A sheet of CrSb3S8 in R-3m (2 layers) was studied in vdW-DF-C09, where its density of electronic states g(E) within roughly 0.2 eV on either side of the Fermi level equals 0.302 states/eV per atom, its spin polarization around the Fermi energy equals -11.20 % and its largest local magnetic moment (spin contribution) equals 1.916 μ_B.